Simulation summary

| crystal | case | functional | remark | reaction energy after desorption of the gaseous product, relative to the separated reactants [eV] | reaction energy ΔE, separated reactants → adsorbed products (before desorption) [eV] | E_des (product) [eV] |
|---|---|---|---|---|---|---|
| α-cristobalite SiO2(101) with 4.9 Q3 silanols (single Si-OH) per nm² | reaction O-Sb(NMe2)2* + H2O → O-Sb(NMe2)(OH)* + HNMe2 (co-reactant's ligand exchange; following O-H* + Sb(NMe2)3 → O-Sb(NMe2)2* + HNMe2; the grafted Sb is bonded to one O of the surface), A = 1.63 nm² per surface cell | ωB97M-V//r²SCAN+rVV10 | not checked against measurements; other bonds change too | -0.25 | -0.59 | 0.34 |